RPBE on rescaled r²SCAN geometries gives a free-standing 0.8 nm diameter [100] nanowire of Al3Sc (Pm-3m) (12 atoms per repeat, as Al9Sc3) (remark: this method missed its lab check on elements' work functions) an electron work function of 3.70 eV.
r²SCAN+rVV10 gives a full inhibitor layer of bis(dimethylamino)dimethylsilane (bound by SiMe2(NMe2)2 → SiC6H17N2* + ½ H2) on bare molybdenum(110) (1.54 nm² cell, 2.0 molecules per nm²) (remark: the full layer is bonded otherwise than a lone molecule) a work function φ of 2.40 eV.
RPBE//r²SCAN+rVV10 gives Br/Cu(111) with 4.6 Br atoms nm⁻² adsorbed on the originally clean surface (0.66 nm² cell) (remark: r2SCAN+rVV10 missed its lab check on level shifts) an E_vac − E_F of 4.79 eV and a change in work function from the unmodified surface of 0.13 eV.
r²SCAN+rVV10 gives pseudomorphic Al on Pd(100) (1 monolayer) (remark: the slab's magnetism may be an artefact) an E_vac − E_F of 4.61 eV, a shortest interfacial bond length to substrate Pd of 2.54 Å, a net atomic charge from Bader analysis, per first-layer atom of 1.25 e and an abs(μ_spin) per atom (Hirshfeld, top layer) of 0.01 μB.
rev-vdW-DF2 predicts that an adlayer of NH3 on Si-terminated IrSi(011) (axes b < a < c) (1.57 nm² cell) (remark: the program warned about an electronic state) has a work function Φ at 5.1 nm⁻² of 1.96 eV and an adsorbate Bader charge, averaged over the adlayer, at 5.1 adsorbates/nm² of -0.13 e.
rev-vdW-DF2 predicts that NO adsorbed on Al/Ir-terminated IrAl(110) (1.02 nm² cell) has a work function Φ at 1.0 nm⁻² of 5.04 eV, an adsorbate Bader charge, averaged over the adlayer, at 1.0 adsorbates/nm² of -0.27 e, a work function Φ at 3.9 nm⁻² of 5.16 eV, an adsorbate Bader charge, averaged over the adlayer, at 3.9 adsorbates/nm² of -0.94 e, a work function Φ at 5.9 nm⁻² of 5.31 eV and an adsorbate Bader charge, averaged over the adlayer, at 5.9 adsorbates/nm² of -0.91 e.
rev-vdW-DF2 gives atomic phosphorus adsorbed as a layer on Al/Ni-terminated NiAl(110) (0.94 nm² cell) a work function Φ at 1.1 nm⁻² of 5.02 eV, an adsorbate Bader charge, averaged over the adlayer, at 1.1 adsorbates/nm² of -1.04 e, a work function Φ at 4.3 nm⁻² of 5.43 eV, an adsorbate Bader charge, averaged over the adlayer, at 4.3 adsorbates/nm² of -0.90 e, a work function Φ at 6.4 nm⁻² of 5.54 eV and an adsorbate Bader charge, averaged over the adlayer, at 6.4 adsorbates/nm² of -0.75 e.
rev-vdW-DF2 gives an adlayer of atomic H on Pt(111) (1.29 nm² cell) a work function Φ at 7.0 nm⁻² of 5.72 eV, an adsorbate Bader charge, averaged over the adlayer, at 7.0 adsorbates/nm² of -0.04 e, a work function Φ at 9.3 nm⁻² of 5.62 eV, an adsorbate Bader charge, averaged over the adlayer, at 9.3 adsorbates/nm² of -0.04 e, a work function Φ at 11.7 nm⁻² of 5.50 eV and an adsorbate Bader charge, averaged over the adlayer, at 11.7 adsorbates/nm² of -0.03 e.
RPBE//r²SCAN+rVV10 gives initially bare RuAl(110), after adsorbing 12.0 Cl per nm² (1.00 nm² cell) (remark: a rebuilt layer, which a real surface needn't reach; r2SCAN+rVV10 missed its lab check on level shifts; r2SCAN+rVV10's magnetism here may be an artefact) an E_vac − E_F of 6.47 eV and a change in work function from the unmodified surface of 1.89 eV.
PBEsol on rescaled r²SCAN geometries gives a freestanding 0.5 nm (100) film of cubic Nb (Im-3m) (3 atomic layers) (remark: this method missed its lab check on elements' work functions) an electron work function of 3.76 eV.
r²SCAN+rVV10 gives pseudomorphic Ir/Ag(111) (3 monolayers) an E_vac − E_F of 5.33 eV, a shortest interfacial bond length to substrate Ag of 2.85 Å, a net atomic charge from Bader analysis, per first-layer atom of -0.11 e, an abs(μ_spin) per atom (Hirshfeld, top layer) of 0.00 μB and a first moment of the top layer's d-projected DOS relative to E_F of -1.99 eV.
r2SCAN gives a freestanding 0.84 nm (001) film of orthorhombic NiSi (Pnma) (12 atomic layers, both faces Si-terminated and cut 0.59 Å above the next Ni layer, with 5.9 N atoms/nm² adsorbed in an ordered layer on the top face) (remark: this method missed its lab check on elements' work functions) a WF (avg. of top and bottom faces) of 4.70 eV.